First-principles data

Q: What does DFT-r2SCAN give for Nb$_3$Ni$_5$Sb$_5$ (space group C2, no. 5)?
A: The formation energy is -0.37 eV per atom.

Q: What does r2SCAN+rVV10 give for Mg$_2$SiSe$_4$ (space group I-42m, no. 121)?
A: The volume is 26.6 Å³ per atom.

Task: estimate the DFT-r2SCAN result for Ag$_5$Zn$_6$Al (space group C2/m, no. 12).
Answer: width of hyperbolic range 0.00 eV and mean interband ε2 from 800 to 2500 nm 39

Q: What does r2SCAN+U give for K$_3$Ce$_3$PuO$_8$ (space group R-3m, no. 166)?
A: The formation energy is -3.06 eV per atom.

Q: What does DFT-r2SCAN give for Y$_3$PtAu$_2$ (space group P4/mmm, no. 123)?
A: The absorption of a small sphere in water (400 to 700 nm) is 31 μm²/μm³ and the absorption of a small sphere in water (700 to 1350 nm) is 6.0 μm²/μm³.

Task: estimate the DFT-r2SCAN result for Hf2TiNi9 (space group P4/mmm).
Answer: permittivity at 633 nm (ε1) 13 and permittivity at 633 nm (ε2) 53

Task: estimate the r2SCAN+U result for Rb7GdFe6O2(PO4)8 (space group P-1).
Answer: nearest neighbours (P–O) 1.52 Å, nearest neighbours (Fe–O) 1.89 Å, nearest neighbours (Gd–O) 2.26 Å and nearest neighbours (Rb–O) 2.78 Å

Task: estimate the r2SCAN+rVV10 result for K$_4$BiF (space group Cmcm, no. 63).
Answer: theoretical least direct gap 0.68 eV and theoretical band gap with spin-orbit coupling 0.38 eV

Q: What does DFT-r2SCAN give for YNiGa3 (space group Pnma)?
A: The wavelength (dip in reflectance) is 550 nm and the reflectance (dip in reflectance) is 50 %.

Task: estimate the DFT-r2SCAN result for Sc4GeBiSe2 (space group P2/m).
Answer: formation energy -1.35 eV per atom

Task: estimate the DFT-r2SCAN result for Ag2Pd3Se6 (space group C2/m).
Answer: states at the Fermi level per eV per atom of its element (Ag 4d) 0.059, states at the Fermi level per eV per atom of its element (Pd 4d) 0.51 and states at the Fermi level per eV per atom of its element (Se 4p) 0.47

Q: What does DFT-r2SCAN give for Np$_2$O$_4$F (space group R-3m, no. 166)?
A: The sizes of spin moments (with spin-orbit coupling, Np) is 2.15 μB and the net spin moment (with spin-orbit coupling) is 4.74 μB per formula unit.